r²SCAN predicts that Sc on the Zr site (next to 2 Ni and 10 Si) in NiZr2Si3 (#69) (1 in 8) has a density of states N(E) averaged over approximately E_F ± 0.4 eV of 0.293 states/eV per atom.
mBEEF predicts that LaZrNi4Ga2 (P-6m2) has a density of states N(E) averaged over approximately E_F ± 0.4 eV of 0.655 states/eV per atom.
r2SCAN+D3(BJ)+SOC predicts that Zn substituting for Al (site 1 of 3) in PtCuAl6 (Pmmm) (1 in 24) has a density of states N(E) averaged over approximately E_F ± 0.4 eV of 0.348 states/eV per atom.
HSE gives Y on the La site (12-fold site) in BiCu2La5 (#140) (1 in 20) (remark: doubtful: the cells may differ in a second way, such as a distortion that only some of them made, so their differences needn't come from the stated change) a density of states N(E) averaged over approximately E_F ± 0.4 eV of 0.839 states/eV per atom.
optB86b-vdW predicts that a neutral W vacancy (site 2 of 3) in W3NbSe7Te (#156) (48-atom cell) has a density of states N(E) averaged over approximately E_F ± 0.4 eV of 0.339 states/eV per atom.
GGA-PBEsol gives W2NbGe2Si4 (#42) a density of states N(E) averaged over approximately E_F ± 0.4 eV of 0.238 states/eV per atom.
BLYP gives Cu2Co5 (#12) a density of states N(E) averaged over approximately E_F ± 0.4 eV of 0.981 states/eV per atom, a degree of spin polarisation around E_F of -60.85 % and a largest atomic spin magnetic moment of 1.530 μ_B.
r2SCAN+SOC predicts that W substituting for Ta in MgSc2TaN4 (P2/m) (1 in 4) has a density of states N(E) averaged over approximately E_F ± 0.4 eV of 0.166 states/eV per atom.
LDA predicts that In2Au2Pd3 (#166) has a density of states N(E) averaged over approximately E_F ± 0.4 eV of 0.348 states/eV per atom.
r²SCAN gives a neutral Y vacancy in ScYLa2 (#8) (36-atom cell) a density of states N(E) averaged over approximately E_F ± 0.4 eV of 1.362 states/eV per atom.
r²SCAN gives MoScMgO4 (#74) a density of states N(E) averaged over approximately E_F ± 0.4 eV of 0.370 states/eV per atom.
HSE predicts that a neutral Ir vacancy in In5IrZr (#123) (28-atom cell) has a density of states N(E) averaged over approximately E_F ± 0.4 eV of 0.353 states/eV per atom.
r²SCAN predicts that Rh on the Ir site (next to 6 Gd and 3 In) in InIrGd (#157) (1 in 9) has a density of states N(E) averaged over approximately E_F ± 0.4 eV of 0.622 states/eV per atom, a degree of spin polarisation around E_F of 8.51 %, a M_tot per cell of 64.98 μ_B and a largest atomic spin magnetic moment of 7.133 μ_B.
vdW-DF3-opt2 predicts that S on the Te site in Sc2SbTe (#123) (1 in 8) (remark: doubtful) has a density of states N(E) averaged over approximately E_F ± 0.4 eV of 0.496 states/eV per atom.
optB88-vdW predicts that a neutral S vacancy (next to 2 Ta and 1 W) in WTaS4 (#59) (24-atom cell) has a density of states N(E) averaged over approximately E_F ± 0.4 eV of 0.410 states/eV per atom.
rev-vdW-DF2 predicts that SnTi2TaS8 (#12) has a density of states N(E) averaged over approximately E_F ± 0.4 eV of 0.356 states/eV per atom.